Simulation summary

YMoB4 (space group Pbam), (211) surface plane; r2SCAN+rVV10; surface energy: 2.8 J/m2
ReB3 (space group P-6m2), (10-10) surface plane; DFT (r2SCAN); surface energy: 2.9 J/m2
K5MnZrNbO5F6 (space group P4), (001) surface; r2SCAN+U+rVV10; surface energy: 0.3 J/m2
Cs4Al2O4(O2) (space group C2/m), (001) surface plane; DFT (r2SCAN) (remark: perhaps lowered by a distortion); surface energy: 0.3 J/m2
VO(OH) (space group R3m), (11-20) surface; r2SCAN+rVV10; surface energy: 1.5 J/m2
Ba6HfO8 (space group Fm-3m), (511) surface plane; DFT (r2SCAN); surface energy: 0.6 J/m2
Mn3Al18C11 (space group P2/c), (100) surface; DFT (r2SCAN); surface energy: 1.2 J/m2
Tl2Ni2O7 (space group C2), (100) surface, no spin; r2SCAN+U (remark: may be polar); surface energy: 1.0 J/m2
MoSe2 (space group P63mc), (10-16) surface plane; r2SCAN+rVV10 (remark: may be polar); surface energy: 1.1 J/m2
VS3 (space group Pnnm), (111) surface; DFT (r2SCAN); surface energy: 0.5 J/m2
6H-SiC (space group P63mc), (10-10) surface plane; DFT (r2SCAN); surface energy: 3.6 J/m2 [measured: SiC (phase not stated): mean surface energy = 2.8 J/m² (ceramic)]
Cs3RbTe3S3 (space group P1), (100) surface plane; r2SCAN+rVV10; surface energy: 0.3 J/m2
VW3 (space group Pm-3n), (210) surface plane; DFT (r2SCAN); surface energy: 3.4 J/m2
Cs4Ti3SiB4O16 (space group I-42m), (101) surface plane; DFT (r2SCAN); surface energy: 0.9 J/m2
Bi3S4Cl (space group R3m), (11-20) surface; DFT (r2SCAN); surface energy: 0.4 J/m2
Cu9Zn2Si2 (space group I-43m), (310) surface plane; DFT (r2SCAN); surface energy: 1.5 J/m2
KSnSb (space group P63mc), (0001) surface plane; r2SCAN+rVV10 (remark: may be polar); surface energy: 0.7 J/m2
PdAgAu (space group Cmmm), (100) surface plane; DFT (r2SCAN); surface energy: 1.3 J/m2
SrCa6Pd3O12 (space group C2), (010) surface plane; DFT (r2SCAN) (remark: may be polar); surface energy: 1.1 J/m2
PbLaY3Ge3O13 (space group P63), (10-12) surface plane; DFT (r2SCAN) (remark: may be polar); surface energy: 1.1 J/m2
ScAlTiO5 (space group Amm2), (011) surface plane; DFT (r2SCAN); surface energy: 1.1 J/m2
LaAcO2Te (space group I4mm), (001) surface plane; r2SCAN+rVV10 (remark: may be polar); surface energy: 1.7 J/m2
LiMgGa (space group Pnma), (101) surface plane; DFT (r2SCAN) (remark: perhaps lowered by a distortion); surface energy: 0.8 J/m2
Fe3Pt (space group Pm-3n), (210) surface; DFT (r2SCAN); surface energy: 2.2 J/m2
BaAgTiNbO6 (space group F-43m), (211) surface plane; DFT (r2SCAN); surface energy: 0.9 J/m2
AgScTe2 (space group R-3m), (10-17) surface plane; DFT (r2SCAN) (remark: perhaps lowered by a distortion); surface energy: 0.2 J/m2
Sc3Ru4Sn (space group R3), (10-11) surface; DFT (r2SCAN); surface energy: 1.3 J/m2
LuBO3 (space group P-62c), (10-12) surface plane; DFT (r2SCAN); surface energy: 1.4 J/m2
LiTl2GaF6 (space group Fm-3m), (111) surface plane; DFT (r2SCAN); surface energy: 0.2 J/m2
Li2SiSb (space group P4/mmm), (111) surface plane; DFT (r2SCAN); surface energy: 0.4 J/m2
NiCu4Al5 (space group C2/m), (51-1) surface plane, no spin; DFT (r2SCAN); surface energy: 1.6 J/m2
Zn2GeSiAs4 (space group Pc), (210) surface plane; DFT (r2SCAN); surface energy: 0.7 J/m2